First-principles data

the reaction Si2H6* → SiH3SiH2* + H* on Mo(321) precovered with 7.2 Cl per nm², 1.11 nm² cell | harmonic transition-state theory on RPBE//rev-vdW-DF2 (remark: the layer rearranges into a higher form than its reference, and a lower one may exist; an adsorbed state may be short-lived; it may split as it lands; the reactant is unbound in this method, so this means little) | log10 k_fwd (s⁻¹) at 200 °C: 12.8 | log10 k_fwd (s⁻¹) at 300 °C: 12.8 | log10 k_fwd (s⁻¹) at 400 °C: 12.9
the reaction acac* + N2H4* → Hacac* + NH2NH* on Ir(100), Hacac: acetylacetone (enol), acac: acetylacetonate | harmonic transition-state theory on r²SCAN+rVV10//rev-vdW-DF2 (remark: the same calculation in rev-vdW-DF2 missed its lab check on barriers; the barrier may be too low, as DFT didn't follow the whole path) | lg(kf/s⁻¹) at 200 °C, site-normalised, unit coverages: 4.2 | lg(kf/s⁻¹) at 300 °C, site-normalised, unit coverages: 5.8 | lg(kf/s⁻¹) at 400 °C, site-normalised, unit coverages: 7.0 | base-10 logarithm of the per-site reverse rate constant in s⁻¹ at 300 °C and unit coverages: 3.8
the reaction Rh(acac)(cod)* → Rh(cod)* + acac* on Rh(211) precovered with 7.3 CO per nm², 1.78 nm² cell, acac: acetylacetonate, cod: 1,5-cyclooctadiene | harmonic transition-state theory on RPBE//rev-vdW-DF2 (remark: no saddle, and the path may rise further; may be too fast, as any rise to the separated fragments isn't counted; the reactant is unbound in this method, so this means little) | log10 k_fwd (s⁻¹) at 200 °C: 6.8 | log10 k_fwd (s⁻¹) at 300 °C: 7.8 | log10 k_fwd (s⁻¹) at 400 °C: 8.5
the reaction CH3OH* → CH3O* + H* on Ru(0001) precovered with 1.3 dmpd per nm², 1.59 nm² cell, dmpd: 2,4-dimethylpentadienyl | harmonic transition-state theory on r²SCAN+rVV10//rev-vdW-DF2 (remark: the same calculation in rev-vdW-DF2 missed its lab check on clean surfaces' barriers) | log10 k_fwd (s⁻¹) at 200 °C: 7.7 | log10 k_fwd (s⁻¹) at 300 °C: 8.6 | log10 k_fwd (s⁻¹) at 400 °C: 9.2 | base-10 logarithm of the per-site reverse rate constant in s⁻¹ at 300 °C and unit coverages: 2.1
the reaction Ni(iPr-dad)2* → Ni(CH3CH(CH3)NCHCHNC(CH3)CH3)(iPr-dad)* + H* on Al/Ni-terminated NiAl(110) precovered with 7.3 CH3 per nm², 1.64 nm² cell, iPr-dad: 1,4-diisopropyl-1,4-diazabutadiene | harmonic transition-state theory on r²SCAN+rVV10//rev-vdW-DF2 (remark: the same calculation in rev-vdW-DF2 missed its lab check on clean surfaces' barriers; the barrier may be too high, as the path starts above the reactants' lowest state; may be too fast, as any rise to the separated fragments isn't counted) | log10 k_fwd (s⁻¹) at 200 °C: 3.1 | log10 k_fwd (s⁻¹) at 300 °C: 4.7 | log10 k_fwd (s⁻¹) at 400 °C: 5.8 | log10 of the reactive uptake coefficient at 300 °C, excluding site blocking by the layer: -7.4
the reaction SiH2I2* → SiHI2* + H* on Si-terminated NiSi2(111) precovered with 15.6 Si per nm², 1.15 nm² cell | harmonic transition-state theory on optB88-vdW//rev-vdW-DF2 (remark: the same calculation in rev-vdW-DF2 missed its lab check on clean surfaces' barriers; a lower path, on which other bonds change too, may exist; only an estimate, as no saddle converged) | log10 k_fwd (s⁻¹) at 200 °C: 6.5 | log10 k_fwd (s⁻¹) at 300 °C: 7.4 | log10 k_fwd (s⁻¹) at 400 °C: 8.1 | log₁₀ of the surface reaction probability per collision from the gas phase at 300 °C: -4.5
Zr(C2H4)F3* → ZrF3* + C2H4* on D0₂₃ ZrAl3(110) (Al-terminated) | harmonic transition-state theory on rev-vdW-DF2 (remark: this method missed its lab check on barriers; the saddle has no imaginary mode on a rigid slab) | log10 k_fwd (s⁻¹) at 200 °C: 1.2 | log10 k_fwd (s⁻¹) at 300 °C: 3.3 | log10 k_fwd (s⁻¹) at 400 °C: 4.8 | base-10 logarithm of the per-site reverse rate constant in s⁻¹ at 300 °C and unit coverages: 7.7
reaction cyclo[CCH2CH2CHCHCH2CH2CH]* → cyclo[CCH2CHCHCHCH2CH2CH]* + H* on Al/Cu-terminated θ-CuAl2(101) | harmonic transition-state theory on r²SCAN+rVV10//rev-vdW-DF2 (remark: the same calculation in rev-vdW-DF2 missed its lab check on barriers) | log10 k_fwd (s⁻¹) at 200 °C: 4.5 | log10 k_fwd (s⁻¹) at 300 °C: 5.8 | log10 k_fwd (s⁻¹) at 400 °C: 6.7 | base-10 logarithm of the per-site reverse rate constant in s⁻¹ at 300 °C and unit coverages: 4.1
reaction Al(CH3CH(CH2)CH3)(EtCp)* → Al(CH3CH(CH2)CH3)* + (EtCp)* on Al-terminated Ni2Al3(10-11) | harmonic transition-state theory on RPBE//rev-vdW-DF2 (remark: an adsorbate's ring lies on the surface, and has nearly left its metal; no saddle, as the path falls straight to the products) | log10 k_fwd (s⁻¹) at 200 °C: 12.3 | log10 k_fwd (s⁻¹) at 300 °C: 12.4 | log10 k_fwd (s⁻¹) at 400 °C: 12.5
the reaction Ti(CH3)2Cp2* → Ti(cyclo[CCHCHCHCH])(CH3)2(Cp)* + H* on N/Ti-terminated TiN(100) | harmonic transition-state theory on RPBE//rev-vdW-DF2 (remark: the reactant is unbound in this method, so this means little) | log10 k_fwd (s⁻¹) at 200 °C: -5.1 | log10 k_fwd (s⁻¹) at 300 °C: -2.2 | log10 k_fwd (s⁻¹) at 400 °C: -0.1
reaction Hf(CH3O)(MeCp)2(CH3)(NH)* + H* → Hf(CH3O)(MeCp)2(NH)* + CH4* on Hf/N-terminated HfN(100) | harmonic transition-state theory on RPBE//rev-vdW-DF2 (remark: a much lower path may exist) | lg(kf/s⁻¹) at 200 °C, site-normalised, unit coverages: -12.8 | lg(kf/s⁻¹) at 300 °C, site-normalised, unit coverages: -8.2 | lg(kf/s⁻¹) at 400 °C, site-normalised, unit coverages: -4.9 | base-10 logarithm of the per-site reverse rate constant in s⁻¹ at 300 °C and unit coverages: -10.8
reaction Pt(CH3)3(Cp)* + O* → Pt(CH2)(CH3)2(Cp)* + OH* on Pt(111) | harmonic transition-state theory on RPBE//rev-vdW-DF2 | lg(kf/s⁻¹) at 200 °C, site-normalised, unit coverages: 2.0 | lg(kf/s⁻¹) at 300 °C, site-normalised, unit coverages: 3.8 | lg(kf/s⁻¹) at 400 °C, site-normalised, unit coverages: 5.1
TiCl4(a) → TiCl3(a) + Cl(a) on Al-terminated Al3Ti(110) predosed to a coverage of 17.1 H atoms/nm², surface cell area 1.4 nm² | harmonic transition-state theory on r²SCAN+rVV10//rev-vdW-DF2 (remark: the same calculation in rev-vdW-DF2 missed its lab check on clean surfaces' barriers; an adsorbed state may be short-lived; the search may have missed a lower arrangement of the layer; may be too fast, as any rise to the separated fragments isn't counted) | log10 k_fwd (s⁻¹) at 200 °C: 9.7 | log10 k_fwd (s⁻¹) at 300 °C: 10.1 | log10 k_fwd (s⁻¹) at 400 °C: 10.4
loss of one H atom from adsorbed SiH2I2 to the surface, forming SiHI2* and H*, on Si-terminated NbSi2(10-12) | harmonic transition-state theory on RPBE//rev-vdW-DF2 (remark: an adsorbate has partly split; the barrier may be far too high, as the top wasn't joined to the reactant; it probably has a faster way to split; no saddle, as the path falls straight to the products; further bonds break past the saddle) | log10 k_fwd (s⁻¹) at 200 °C: 10.1 | log10 k_fwd (s⁻¹) at 300 °C: 10.6 | log10 k_fwd (s⁻¹) at 400 °C: 10.9
CHCHCC* fragmentation step giving CHCC* + CH* on a Ti5Si3(0001) slab with an Si/Ti mixed termination | harmonic transition-state theory on r²SCAN+rVV10//rev-vdW-DF2 (remark: the same calculation in rev-vdW-DF2 missed its lab check on barriers; run without spin, with rev-vdW-DF2's change with spin added; the program warned about an electronic state; a much lower path may exist) | log10 k_fwd (s⁻¹) at 200 °C: -3.5 | log10 k_fwd (s⁻¹) at 300 °C: -0.6 | log10 k_fwd (s⁻¹) at 400 °C: 1.4 | base-10 logarithm of the per-site reverse rate constant in s⁻¹ at 300 °C and unit coverages: -9.6
SiH2OC(CH3)(CHC(CH3)(O))(a) → SiHOC(CH3)(CHC(CH3)(O))(a) + H(a) on cobalt(0001) | harmonic transition-state theory on optB88-vdW//rev-vdW-DF2 (remark: the same calculation in rev-vdW-DF2 missed its lab check on barriers; the barrier may be far too high, as the path may not begin at the reactant's lowest pose) | log10 k_fwd (s⁻¹) at 400 °C: 11.3
elementary step Al(CH3CH(CH2)CH3)3F* → Al(CH3CH(CH2)CH3)2F* + CH3CH(CH2)CH3* over the Al–Ru-terminated (110) surface of RuAl | harmonic transition-state theory on optB88-vdW//rev-vdW-DF2 (remark: the same calculation in rev-vdW-DF2 missed its lab check on barriers) | log10 k_fwd (s⁻¹) at 200 °C: 9.2 | log10 k_fwd (s⁻¹) at 300 °C: 10.0 | log10 k_fwd (s⁻¹) at 400 °C: 10.5 | base-10 logarithm of the per-site reverse rate constant in s⁻¹ at 300 °C and unit coverages: 2.0
the reaction SiI2OC(CH3)(CHC(CH3)(O))* → SiIOC(CH3)(CHC(CH3)(O))* + I* on Sc/Si-terminated ScSi(010) (axes c < a < b) | harmonic transition-state theory on RPBE//rev-vdW-DF2 (remark: further bonds break past the saddle) | log10 k_fwd (s⁻¹) at 200 °C: 11.3 | log10 k_fwd (s⁻¹) at 300 °C: 11.5 | log10 k_fwd (s⁻¹) at 400 °C: 11.7 | base-10 logarithm of the per-site reverse rate constant in s⁻¹ at 300 °C and unit coverages: 0.7
reaction Ti(CH3)2Cp2* → Ti(cyclo[CCHCHCHCH])(CH3)2(Cp)* + H* on Si-terminated C54-TiSi2(111) precovered with 3.9 N(CH3)2 per nm², surface cell area 1.82 nm² | harmonic transition-state theory on optB88-vdW//rev-vdW-DF2 (remark: the same calculation in rev-vdW-DF2 missed its lab check on clean surfaces' barriers; the surface itself rearranges; the layer rearranges into a higher form than its reference, and a lower one may exist; the search may have missed a lower arrangement of the layer; the barrier may be far too high, as the top wasn't joined to the reactant; no saddle, as the path falls straight to the products; may be too fast, as any rise to the separated fragments isn't counted) | log10 k_fwd (s⁻¹) at 200 °C: -10.9 | log10 k_fwd (s⁻¹) at 300 °C: -6.9 | log10 k_fwd (s⁻¹) at 400 °C: -4.1 | log10 of the reactive uptake coefficient at 300 °C, excluding site blocking by the layer: -18.0
reaction SiHCl3* → SiCl3* + H* on Si-terminated tetragonal MoSi2(112) precovered with 3.6 (Cp) per nm², surface cell area 1.65 nm² | harmonic transition-state theory on optB88-vdW//rev-vdW-DF2 (remark: the same calculation in rev-vdW-DF2 missed its lab check on clean surfaces' barriers; the barrier may be too high, as the path starts above the reactants' lowest state; the layer rearranges into a higher form than its reference, and a lower one may exist; the search may have missed a lower arrangement of the layer; the barrier may be too low, as DFT didn't follow the whole path; may be too fast, as any rise to the separated fragments isn't counted) | log10 k_fwd (s⁻¹) at 200 °C: -4.7 | log10 k_fwd (s⁻¹) at 300 °C: -1.7 | log10 k_fwd (s⁻¹) at 400 °C: 0.4 | log10 of the reactive uptake coefficient at 300 °C, excluding site blocking by the layer: -13.8
Si2H6* → SiH3SiH2* + H* on Ni/Si-terminated NiSi(111) with 8.6 preadsorbed CO per nm², surface cell area 1.16 nm² | harmonic transition-state theory on RPBE//rev-vdW-DF2 (remark: the surface itself rearranges; the layer rearranges into a higher form than its reference, and a lower one may exist; the reactant is unbound in this method, so this means little) | log10 k_fwd (s⁻¹) at 200 °C: -4.1 | log10 k_fwd (s⁻¹) at 300 °C: -1.3 | log10 k_fwd (s⁻¹) at 400 °C: 0.6
CH3C(CH2)(CH3)NH2(ads) → CH3C(CH)(CH3)NH2(ads) + H(ads) on the W(110) surface | harmonic transition-state theory on RPBE//rev-vdW-DF2 | log10 k_fwd (s⁻¹) at 200 °C: 8.0 | log10 k_fwd (s⁻¹) at 300 °C: 8.9 | log10 k_fwd (s⁻¹) at 400 °C: 9.6 | base-10 logarithm of the per-site reverse rate constant in s⁻¹ at 300 °C and unit coverages: 2.4
elementary step Si3H8(ads) → SiH3SiH2SiH2(ads) + H(ads) on CsCl-structured RuSi(110) terminated by both Ru and Si, at CO precoverage of 6.2 nm⁻², surface cell area 0.97 nm² | harmonic transition-state theory on RPBE//rev-vdW-DF2 (remark: it may split as it lands; the reactant is unbound in this method, so this means little) | log10 k_fwd (s⁻¹) at 200 °C: 6.1 | log10 k_fwd (s⁻¹) at 300 °C: 7.3 | log10 k_fwd (s⁻¹) at 400 °C: 8.1
SiH3N(CH3)2(a) → SiH2N(CH3)2(a) + H(a) on Si-terminated TaSi2(10-12) predosed to a coverage of 7.9 Cl atoms/nm², surface cell area 1.53 nm² | harmonic transition-state theory on optB88-vdW//rev-vdW-DF2 (remark: the same calculation in rev-vdW-DF2 missed its lab check on clean surfaces' barriers; the surface itself rearranges; the layer rearranges into a higher form than its reference, and a lower one may exist; an adsorbed state may be short-lived; it may split as it lands; the layer has a lower arrangement that the search missed; may include a further rebuilding of the surface; may be too fast, as any rise to the separated fragments isn't counted) | log10 k_fwd (s⁻¹) at 200 °C: 12.3 | log10 k_fwd (s⁻¹) at 300 °C: 12.6 | log10 k_fwd (s⁻¹) at 400 °C: 12.7